First-principles data

r²SCAN run on Ti12IrIn3 in P4/mmm, 193Ir Mössbauer spectrum finished: iridium quadrupole splitting Δ = 3.35 mm/s, zz component of the Ir electric-field-gradient tensor in its principal axis system = 21.7 ×10²¹ V/m², η of the EFG at Ir = 0.00
HSE06 with spin–orbit coupling run on Ca3Pb in Pm-3m finished: Seebeck coefficient S of the undoped material at 300 K = -19 μV/K, Seebeck coefficient S of the undoped material at 600 K = -40 μV/K, Seebeck coefficient S of the undoped material at 900 K = -58 μV/K